compound & space group & case & theory & remark & result \\
\hline
Al4Sb3As & P-43m & La on Al's site, an ordered alloy & r2SCAN+rVV10 & - & Bader charge on La for defect charge state q = +1 1.57 e; Bader charge on La for defect charge state q = 0 1.55 e \\
Ti monomer on Zr(0001) & - & - & transition-state theory on PBEsol & the same calculation in r2SCAN+rVV10 missed its lab check on barriers; only a scale, as the barrier is under 3 kT & per-path rate constant for hopping in the lowest-barrier direction at 25 °C 1.8e+11 s⁻¹; per-path rate constant for hopping in the lowest-barrier direction at 100 °C 2.7e+11 s⁻¹; per-path rate constant for hopping in the lowest-barrier direction at 250 °C 4.5e+11 s⁻¹; per-path rate constant for hopping in the lowest-barrier direction at 400 °C 5.9e+11 s⁻¹ \\
P substituting for Cu at the metastable form of the coincidence interface of Al-terminated θ-CuAl$_{2}$(001) with Ta-terminated WC-type TaN(0001) & - & 1 solute per 1.08 nm², 3:15 surface unit cell match, twist angle 15°, TaN strain 0.1% and -3.7% & RPBE & not checked against measurements; an idealized interface, with no sites tried inside the TaN; the clean interface may be only metastable & energy change on moving the solute from a substitutional site in bulk CuAl$_{2}$ to the most stable segregation site -1.42 eV \\
clean β-Ga$_{2}$O$_{3}$(010) slab & - & C atom (in C2H6N; bonded to 3 H and N; C-N 1.46 Å) of reacted SiH(NMe2)3 (split into C4H12N2Si (on Ga and O), H (on Ga) and C2H6N (on Ga)), θ = 0.73 nm⁻² & r2SCAN on r2SCAN+rVV10 geometries & the surface is metastable, as it has a lower form; other products may be lower & C Bader charge (ground state) 0.33 e; QTAIM charge of C in the presence of the core hole, including the hole's charge -0.78 e; change in adsorbate Bader electron population from the ground state to the core-hole state (overestimates electron transfer) 0.22 \\
MoS2 & P63/mmc & 2H polytype, in tension along [0001], other stresses relaxed & r2SCAN+rVV10 & - & small-strain Young's modulus 47 GPa \\
sapphire (Al$_{2}$O$_{3}$) & - & gallium–vacancy defect pair ($\mathrm{Ga_{Al}}$–$\mathrm{V_{O}}$), charge +1, spin 1/2, about C1 symmetry, nucleus: O with 3 Al at 1.84 to 1.97 Å and 1 Ga at 1.90 Å, 1.9 Å from the atom with the most spin & PBEsol on HSE06 geometries & this charge is never the stable one & isotropic hyperfine interaction with the oxygen-17 nucleus -17.9 MHz; electron–nuclear dipolar coupling constant T for ¹⁷O (A∥ = A$_{iso}$ + 2T) -5.66 MHz; eQV_zz/h at the ¹⁷O nucleus 2.83 MHz; spin density integrated over the atom's Voronoi cell 0.035 electrons \\
cubic diamond (C) & - & substitutional lanthanum atom, neutral charge state with 1 unpaired electron & HSE06 (partly with r2SCAN force constants) + T-matrix and Boltzmann transport & the same calculation in r2SCAN missed its lab check; leaves out scattering by the defect's spin or reorientation; rough, as its electronic state depends on the k-points; the force constants are rough & lattice contribution to the thermal conductivity at 300 K with 1 × 10¹⁷ defects per cm³ 2570 W/(m K); phonon thermal conductivity at 300 K and a defect density of 1 × 10¹⁸ cm⁻³ 2330 W/(m K); lattice heat conductivity for 1 × 10¹⁹ defects per cubic centimeter at 300 K 1410 W/(m K); phonon thermal conductivity at 300 K and a defect density of 1 × 10²⁰ cm⁻³ 394 W/(m K) \\
bare monoclinic HfO2(001) & - & Mo atom (bonded to 6 F, and to O of the surface) of intact adsorbed MoF6, coverage 0.95 per nm² & PBEsol ΔSCF on r2SCAN+rVV10 geometries & its lab check passed, but had no case like this; the surface is metastable, as it has a lower form; partly dissociated, with a bond stretched by over 18%; its calibration, in a metal, may not carry over; at best metastable, as a reacted form is lower; a bond of the surface opens; less sure, as electrons probably drifted into a level that the hole pulls down; functionals disagree widely; less sure for a transition metal in a compound & Mo 3d5/2 core ionization energy (relative to the vacuum level of the surface with no adsorbate, calibrated using one experimental peak) 239.55 eV \\
amorphous gallium zinc oxide with an atomic Ga:Zn ratio of 1:1 & - & O atom (bonded to 2 Ga and 2 Zn at 1.88 to 2.22 Å), sample 4, generated by quenching, no defect introduced & r2SCAN with semicore states & such values missed their lab check; a learned potential made the glass & nuclear quadrupole coupling constant C_Q of ¹⁷O -3.18 MHz \\
near-interface interstitial H atom in the Al$_{2}$O$_{3}$-on-In$_{0.5}$Ga$_{0.5}$As(110) stack & - & 0.1 Å into the In0.5Ga0.5As from interface 2, the lower (110) face of In0.5Ga0.5As against Al2O3, bonded to 1 As at charge +1, bonded to 1 Ga at charge -1 & HISS & one site in one model; its depth differs with its charge; the same calculation in HSE06 missed its lab check & U_eff (q = 0) -1.06 eV \\
Al_In near the a-Al$_{2}$O$_{3}$/a-In$_{3}$GaZn$_{2}$O$_{8}$ interface & - & d = 0.1 Å from interface 1 into a-Al$_{2}$O$_{3}$, local coordination 5 × O & HSE06 & one site in one model; a metastable level; the glass itself may hold the carrier; involves a charge at which the stack's own anions bond to each other; this method missed its lab check & (+2/+1) charge transition level above the VBM of amorphous In$_{3}$GaZn$_{2}$O$_{8}$ 1.26 eV; separation between the amorphous In$_{3}$GaZn$_{2}$O$_{8}$ conduction-band edge and the +2/+1 trap level, E$_{C}$ − E$_{t}$ 1.01 eV; (+2/+1) charge transition level above the VBM of amorphous Al$_{2}$O$_{3}$ 1.08 eV; separation between the amorphous Al$_{2}$O$_{3}$ conduction-band edge and the +2/+1 trap level, E$_{C}$ − E$_{t}$ 4.35 eV \\
polar orthorhombic (Pca21) Hf0.5Zr0.5O2 with Tm on 6.25% of the cation sites and compensating vacancies on 1.56% of the O sites & - & stress-free, one quasi-random Hf15Zr15Tm2O63 cell, single domain, axis 1 the long one and 3 along the polarization as counted from fluorite & r2SCAN & not checked against measurements & stiffness coefficient C44 85 GPa; stiffness coefficient C55 78 GPa; stiffness coefficient C66 115 GPa \\
diamond cubic Si & Fd$\bar{3}$m & gold–manganese defect pair ($\mathrm{Au_{Si}}$–$\mathrm{Mn_{i}}$), charge +1, spin 3/2, about C3v symmetry, nucleus: Si with 4 Si at 2.35 to 2.37 Å, 6.08 Å from the atom with the most spin, mean of 6 alike & DD-PBE0 on HSE06 geometries & may be spin-contaminated; sensitive to the k-mesh & spin density integrated over the atom's Voronoi cell -0.024 electrons \\
V_O–F complex near the interface of SiO$_{2}$ with Si(001), model 3 & - & in the silicon, 0.3 Å away from interface 1 & HISS & one site in one model; the same calculation in HSE06 missed its lab check & trap energy E$_{T}$ − E$_{V}$ for the +1/-1 transition, referenced to the Si valence band 1.27 eV \\
amorphous indium gallium oxide with an atomic In:Ga ratio of 1:5 & - & O atom (bonded to 1 In and 2 Ga; 3.85 Å from the defect) at an O vacancy holding one H (charge -1; as H on metal; the missing O was bonded to 4 Ga; nearest metals Ga at 1.4 Å, Ga at 1.8 Å, Ga at 2.3 Å, Ga at 2.5 Å and Ga at 3.3 Å) & r2SCAN & such values missed their lab check; a learned potential made the glass; it may ionize in a larger cell; metals trap two of the electrons, and in HSE06 such forms are almost never as stable as charge +1 & nuclear quadrupole coupling constant C_Q of ¹⁷O 4.83 MHz; η (EFG) 0.41 \\
bare GaN(10-10) & - & reaction InMe3 → InMe2* + Me* (dissociative adsorption), 0.99 nm² cell & r2SCAN+rVV10 & charges from the smooth valence density & total atomic charge from Bader analysis of the atoms that came from the gas, products adsorbed 0.15 e \\
IrF$_{5}$ adsorbed on the Ir (100) facet & - & - & rev-vdW-DF2 & this method missed its lab check on binding energies & adsorption free energy in the harmonic approximation at 200 °C and 10 Pa -2.68 eV; adsorption free energy in the harmonic approximation at 300 °C and 10 Pa -2.38 eV; adsorption free energy in the harmonic approximation at 400 °C and 10 Pa -2.08 eV \\
a shorted capacitor of wurtzite Al0.67Sc0.33N (0001) between Ru(0001) electrodes & - & 8 cation planes thick, ordered alloy with zigzag chains of the rarer cation, hcp Ru strained to fit the film, abrupt single-domain model, with 1 N added for each outermost cation at its top interface, polarized toward the top interface & RPBE on r2SCAN+rVV10 geometries & not checked against measurements & shift in the top-electrode electron injection barrier, referenced to the stoichiometric interface 0.19 eV \\
2H-MoTe$_{2}$:V (P63/mmc, 12.5% Mo-site substitution, [V] = 1.6×10²¹ cm⁻³) & - & ordered uncharged dopants in a bulk layered crystal, r2SCAN+rVV10-optimized lattice of the undoped material, spin-orbit effects ignored & LAK on r2SCAN+rVV10 geometries & not checked against measurements; its carriers are neither clearly free nor bound & total spin moment per impurity 0.93 Bohr magnetons; spin magnetic moment at the V site 0.78 Bohr magnetons; spin moment on the atoms adjacent to V -0.23 Bohr magnetons \\
Ta & Im$\bar{3}$m & dissolved Rh & PBEsol on r2SCAN geometries & the same calculation in r2SCAN missed its lab check & activation energy for interstitial diffusion at equilibrium, referenced to the most stable site 4.43 eV \\
LaCl3(10-10) & - & reaction La(acnac)* + 2 Cl* → La vacancy + LaCl2(acnac)(g) (acnac = 4-iminopent-2-en-2-olate) at a top La atom (originally bonded to 8 Cl), 1.96 nm² cell & HSE06-D3(BJ)//r2SCAN+rVV10 & not checked against measurements & etch product desorption energy 4.81 eV \\
Rh & Fm$\bar{3}$m & randomly placed Zn atoms on Rh sites, concentration of 2.9 per 100 host sites & PBEsol & - & shortest Zn–Zn distance 2.67 angstrom; d$_{min}$(Zn–Rh) 2.66 angstrom; shortest Rh–Rh distance 2.64 angstrom \\
B1 MgO & - & magnesium-site rhenium, M$_{tot}$ = 2 μ_B at q = +1, M$_{tot}$ = 1 μ_B at q = 0 & HSE06 & the carrier changes its orbital on the way; such barriers missed their lab check, and real ones can be far lower & electron capture barrier from Marcus theory (initial charge state +1) 0.11 eV; activation barrier for capture of a hole at charge 0, Marcus model 2.40 eV \\
Mn_5 on clean TaC(100) & - & adsorbed without reacting with the surface & RPBE & the same calculation in r2SCAN+rVV10 missed its lab check & total energy difference, heaped or upright configuration minus flat-lying configuration -0.28 eV \\
amorphous In-Ga-Zn oxide (In:Ga:Zn = 1:3:2) & - & O atom (neighbours Ga at 1.94 Å (which has 4 O), Zn at 1.98 Å (4 O), Ga at 1.99 Å (6 O); 2.19 Å from the defect) at an O vacancy (charge 0; the missing O was bonded to 3 Ga; nearest metals Ga at 1.6 Å, Ga at 2.5 Å, Zn at 2.6 Å, Ga at 2.6 Å and Ga at 3.3 Å) & LAK with a full core hole on r2SCAN geometries & such values missed their lab check; a learned potential made the glass & defect-induced shift of the same atom's O K-edge onset 0.32 eV; O K-edge XANES centroid shift (same atom, with defect minus without) -0.02 eV \\
a 4-atom Ti cluster on Pt(111) & - & lowest heaped or upright form & r2SCAN+rVV10 & - & shortest intracluster Ti–Ti distance 2.69 angstrom; min. distance to a surface platinum atom 2.43 angstrom; sum of the Bader charges of the cluster atoms 3.25 e; μ$_{spin}$(cluster), Hirshfeld 4.0 Bohr magnetons; binding energy of the cluster to the surface, relative to the free cluster in the same frozen geometry (positive if bound) 14.96 eV \\
cubic Y2O3 & Ia-3 & Ge on Y's site next to Ge on Y's site, charge -1, spin 1/2, on the Y site with 6 O at a mean 2.28 Å and the Y site with 6 O at a mean 2.28 Å, about C1 symmetry, nucleus: Ge with 3 O at 1.78 to 1.87 Å, part of the defect and with the most spin & HSE06 & this charge is never the stable one; the isotropic part lacks core polarization & ⁷³Ge principal hyperfine coupling constant of smallest magnitude -770 MHz; ⁷³Ge principal hyperfine coupling constant of intermediate magnitude -771 MHz; germanium-73 hyperfine interaction along the principal axis of strongest coupling -827 MHz \\
β-Si$_{3}$N$_{4}$(0001) surface with 6.0 F and 6.0 NH per nm² & - & C atom (bonded to 2 H, C and Al; one of 3 alike) of intact adsorbed AlEt3, θ = 0.67 nm⁻² & r2SCAN ΔSCF on r2SCAN+rVV10 geometries & its lab check passed, but had no case like this; at best metastable, as a reacted form is lower & C 1s core ionization energy (relative to the vacuum level of the surface with no adsorbate, calibrated using one experimental peak) 288.20 eV \\
amorphous In-Zn oxide (In:Zn = 1:5) & - & O atom (bonded to 4 Zn at 1.92 to 1.98 Å), defect-free, quenched sample 3 & r2SCAN with semicore states & such values missed their lab check; a learned potential made the glass; the sign means little, as η is near 1 & nuclear quadrupole coupling constant C_Q of ¹⁷O -2.25 MHz \\
HfC & Fm-3m & Al migration by the vacancy mechanism, on C's site, paired with a vacancy of C & r2SCAN & this method missed its lab check & E$_{a}$ for diffusion at constant c$_{v}$ 2.92 eV \\
α-quartz GeO$_{2}$ & P3$_{1}$21 & germanium-site boron, total magnetic moment 2 μB for q = +1 and 1 μB for q = 0, metastable configuration at q = 0 & r2SCAN & the same atoms are lower as another defect; from an extrapolated curve; such values missed their lab check & reorganisation energy λ for q = +1, starting at the q = 0 equilibrium geometry 0.76 eV; mean number of phonons emitted (Huang–Rhys factor) on relaxing in charge state +1 from the charge 0 geometry 30 \\
SiH$_{2}$Cl$_{2}$* dissociation into SiHCl$_{2}$* and H* on Si-terminated NbSi$_{2}$(10$\bar{1}$2) with 5.2 preadsorbed I atoms per nm² & - & slab area 1.53 × 10⁻¹⁴ cm² per cell & RPBE//rev-vdW-DF2 & the layer rearranges into a higher form than its reference, and a lower one may exist; the barrier may be far too high, as the top wasn't joined to the reactant; any barrier to entering the layer is left out; no saddle, as the path falls straight to the products & E$_{max}$(proposed path) − E(gas-phase reactant) 1.02 eV \\